Simulation summary

Q: What does r2SCAN+rVV10 give for OH-terminated a-InGaZnO4 with 6.9 HCl/nm² adsorbed (rearranged structure) (1.16 nm² surface cell) (remark: a rebuilt layer, which a real surface needn't reach; one patch of a glass that a learned potential made)?
A: The initial mean Bader charge of surface Zn later bonded to 1 added Cl is 1.34 e, the mean atoms-in-molecules (AIM) Bader charge after the modification for surface Zn having 1 added Cl in its coordination shell is 1.29 e, the pre-modification average Zn–O back-bond distance (bonds that remain unbroken) at surface Zn sites that bind 1 added Cl is 1.989 angstrom and the ⟨d(Zn–O)⟩ of the intact back bonds after modification for surface Zn bonded to 1 of the added Cl atoms is 1.983 angstrom.